{"formula": "Ni3Sn-type Sc₃In", "xc": "DFT-r2SCAN", "ΔE_f [eV atom⁻¹]": -0.38}
{"formula": "Sr₁₉In₈N₇", "sg": "Fm3̄m, cubic", "xc": "r2SCAN+rVV10", "ΔE_f [eV atom⁻¹]": -0.70}
{"formula": "Ga2BiTe", "sg": "P-3m1", "xc": "r2SCAN+rVV10", "ΔE_f [eV atom⁻¹]": -0.14}
{"formula": "NiZr2S4", "sg": "C2/m", "xc": "DFT-r2SCAN", "ΔE_f [eV atom⁻¹]": -1.48}